Crystal & System & Functional & Remark & Core-level C 1s binding energy (from the vacuum level of the adsorbate-free surface, calibrated to one measured line) [eV] \\
\hline
amorphous SiO2 with 4.1 Si-CH3 per nm² & C atom (in C2H4O2; bonded to 3 H and C) of reacted acetic acid (turned into C3H7O2 (with CH3 from the slab, on Si)), coverage 0.69 per nm² & PBEsol ΔSCF on r²SCAN+rVV10 geometries & its lab check passed, but had no case like this; one small patch, and a learned potential made the glass; other products may be lower & 289.57 \\